First-principles data

the gas-phase abstraction Mo(PhEt)2 + OH → Mo(cyclo[C(CHCH3)CHCHCHCHCH])(PhEt) + H2O, PhEt: ethylbenzene by ωB97X-D3(BJ) -> reaction entropy at 298 K and 1 bar 23.0 J/(mol K), zero-point contribution to the reaction enthalpy -3.0 kJ/mol
gas-phase reaction Si(CH3)2(N(CH3)2)2 + SiCl(OSiH3)3 → SiCl(CH3)2(N(CH3)2) + Si(OSiH3)3(N(CH3)2), second reactant: a molecular model of a chloride; surface modeled: silica by ωB97X-D3(BJ) -> reaction entropy at 298 K and 1 bar -6.4 J/(mol K), zero-point contribution to the reaction enthalpy 2.3 kJ/mol
abstraction reaction IrH(CO)<sub>4</sub> + OH → Ir(CO)<sub>4</sub> + H<sub>2</sub>O in the gas phase by ωB97X-D3(BJ) -> reaction entropy at 298 K and 1 bar 4.5 J/(mol K), zero-point contribution to the reaction enthalpy 10.8 kJ/mol
gas-phase reaction Hf(CH3)2Cp2 + cyclo[OSiH2OSiH2] → Hf(OSiH2OSiH2(cyclo[CHCHCHCHCH]))(CH3)2Cp, second reactant: a molecular model of a siloxane ring of two Si; surface modeled: silica by ωB97X-D3(BJ) -> reaction entropy at 298 K and 1 bar -125.3 J/(mol K), zero-point contribution to the reaction enthalpy -4.8 kJ/mol
the gas-phase reaction Hf(MeCp)2(CH3)2 + Si(NH2)4 → Hf(NHSi(NH2)3)(MeCp)2(CH3) + CH4, second reactant: a molecular model of an amino group; surface modeled: silicon nitride by ωB97X-D3(BJ) -> reaction entropy at 298 K and 1 bar -34.8 J/(mol K), zero-point contribution to the reaction enthalpy -0.6 kJ/mol
gas-phase reaction HfCpCl3 + Si(OCH3)(OSiH3)3 → Hf(OSi(OSiH3)3)CpCl2 + CH3Cl, second reactant: a molecular model of a methoxy group; surface modeled: silica by ωB97X-D3(BJ) -> reaction entropy at 298 K and 1 bar -48.9 J/(mol K), zero-point contribution to the reaction enthalpy -3.2 kJ/mol
exchange reaction TiBr<sub>4</sub>(g) + AlH<sub>3</sub>(g) → TiHBr<sub>3</sub>(g) + AlH<sub>2</sub>Br(g) by ωB97X-D3(BJ) -> reaction entropy at 298 K and 1 bar 34.9 J/(mol K), zero-point contribution to the reaction enthalpy 2.7 kJ/mol
the gas-phase reaction MoCl5 + Si(NH2)4 → Mo(NH2)Cl4 + SiCl(NH2)3, second reactant: a molecular model of an amino group; surface modeled: silicon nitride by ωB97X-D3(BJ) -> reaction entropy at 298 K and 1 bar 14.3 J/(mol K), zero-point contribution to the reaction enthalpy 0.0 kJ/mol